Calculated properties

B2 PdCa by r²SCAN → E_form -0.66 eV/atom
Al₅Zr₂Si (space group P2₁/m) by r²SCAN → E_form -0.51 eV/atom
Bi₂Y₇CaSe₆ (space group Fm3̄m) by r2SCAN+rVV10 → E_form -1.80 eV/atom
PbLaBi3Nb2O11Te (space group P21/m) by r²SCAN → E_form -2.19 eV/atom
Co5Ir (space group P-62m) by r²SCAN → E_form 0.02 eV/atom
scandium monosilicide (space group Pnma) by r²SCAN → E_form -0.86 eV/atom
CuHg2AlTe4 (space group I-4) by HSE → E_form -0.40 eV/atom
Al₂CaSiS₆ (space group Cmce) by r²SCAN → E_form -1.35 eV/atom